First-principles data

SevenNet-0 (machine-learned potential) gives PdZr₃Ni₂Si₃ (P3m1) (remark: without LO-TO splitting) a top zone-centre optical mode of 359 cm^-1.
PBEsol gives Ag₃Zn₃Si₂ (Pmm2) a density of states within about 0.2 eV of the Fermi energy of 0.322 states/eV per atom.
LDA predicts that Sn₂Ge₂SSe₂Te (Pm) has a computed energy gap of 0.29 eV.
PBEsol predicts that Ti₃CrCN₃ (Cm) (-2% strain applied along the [001] axis) has a magnetic moment per atom of 0.19 μ_B/atom.
PBE predicts that MnFeNi₆ (P4/mmm) (biaxially strained by +2% in the (001) plane, cell otherwise fixed) has a magnetic moment per atom of 1.25 μ_B/atom.
PBEsol gives CoNiGe₂ (Pmc2₁) ((100) in-plane biaxial strain of +2%) a density of states within about 0.2 eV of the Fermi energy of 0.440 states/eV per atom, an energy relative to the unstrained structure of 4.014 meV atom⁻¹ and an average of the two in-plane principal stresses (tension taken as positive) of 2.004 GPa.
r2SCAN+D3(BJ) predicts that elemental sulfur (P3₂21) has an a of 7.537 angstrom, a lattice constant c of 4.357 angstrom, a mass density of 2.236 g/cc, an average nearest-neighbor distance ⟨d_NN⟩ of 2.056 angstrom, a shortest S–neighbor distance in the first coordination shell of 2.053 angstrom and a longest S–neighbour distance in the first coordination sphere of 2.063 angstrom. In experiments on S (octahedral (orthorhombic), Fddd), the density is 2.07 g/cm³ (273 K).
GW (G₀W₀@PBE) predicts that CdI2-type MgI2 (P-3m1) (-0.8% biaxial strain in the (0001) plane) has a computed energy gap of 5.23 eV.
SevenNet-l3i5+D3(BJ) (machine-learned potential) gives AgBiSCl₂ (Cmcm) a heat of formation of -0.73 eV/atom.
r2SCAN gives PbCd₅S₂Se₄ (Cm) (-0.75% strain applied along the [010] axis) (remark: doubtful) a hole effective mass (harmonic mean over directions) of 1.123 mₑ.
LDA gives ScGaN₂ (R-3m) ((0001) in-plane biaxial strain of +1%) an average volume per atom of 10.3 Å³ per atom.
PBEsol predicts that Hf₂TaS₃Se₃ (P3m1) ((0001) in-plane biaxial strain of -2.4%) has a density of states within about 0.2 eV of the Fermi energy of 0.297 states/eV per atom.